Calculated properties

crystal	space group	system	expt.	method	remark	result
Ba2SrTi3O9	P4mm	-2.4% biaxial strain in the (001) plane	-	r²SCAN	-	harmonic average of the effective mass of holes over crystal directions 1.527 m_e
WMo3Se2Te6	P3m1	+1.5% uniaxial strain along [0001], other dimensions held	-	HSE06@PBE	-	computed E_gap 0.78 eV
ZnTe	P63mc	at 4 GPa	ZnTe (cubic, F-43m) at ambient pressure: band gap 2.2 eV (298 K)	HSE06@PBE	-	computed E_gap 2.62 eV
cubic Al1 Ru2 Ti1	Fm-3m, no. 225	in the unit cell of TiNi2Al	-	PBEsol	-	electronic DOS in a window of about ±0.2 eV centered on the Fermi energy 0.803 states/eV per atom; Fermi velocity averaged over the Fermi surface 3.664 10⁵ m/s; Drude plasma energy ħω_p averaged over directions 5.404 eV; direction-averaged ρλ 7.354 10⁻¹⁶ Ω m²
trigonal ordered W0.5Mo0.5S0.75Se1.25	P3m1, no. 156	-	-	GFN1-xTB (tight binding)	-	volume per atom 18.6 Å3/atom
CsCl-type HgMn	Pm-3m	-	band gap 0 eV (metallic, no gap)	PBEsol	-	computed E_gap 0.00 eV
hexagonal Cu1 Ga2 In1 O4	P-6m2, no. 187	-	-	WC	-	computed E_gap 0.00 eV
orthorhombic In1 N4 Sc2 Y1	Pmm2, no. 25	under biaxial strain of +1% in the (001) plane	-	r²SCAN	-	a-axis length 3.324 angstrom; unit-cell parameter b 4.708 angstrom; lattice parameter c 6.536 angstrom; density ρ 5.677 g/cm^3; mean nearest-neighbour (NN) spacing 2.290 angstrom; d_min(In–first shell) 2.351 angstrom
trigonal Mo1 N2 Ti1	P3m1, no. 156	under biaxial strain of +2.4% in the (0001) plane	-	PET-OMat-S (machine-learned potential)	-	volume per atom 10.3 Å3/atom
tetragonal ordered FeSe0.5Te0.5	P4mm, no. 99	-	-	rev-vdW-DF2	-	volume per atom 19.4 Å3/atom
Mo1 Te2	-	2D form, uniaxial ΔL/L0 = -0.8% along the in-plane direction orthogonal to a shortest lattice vector	-	LDA	without LO-TO splitting	top zone-centre optical mode 296 cm-1
TiMoRu6	P-6m2	-0.8% biaxial strain in the (11-20) plane	-	PBEsol	-	computed E_gap 0.00 eV